Simulation summary

crystal  symmetry  functional  average of the 3 shortest interatomic distances from the Cl site [angstrom]
LiBiCl4  C2/m  PBE+D3(BJ)  2.674
Cl4CuGa  P2/m, #10  r²SCAN+D3(BJ)  2.444
AgCl4Sc  P2/m, #10  PBE+D3(BJ)  2.633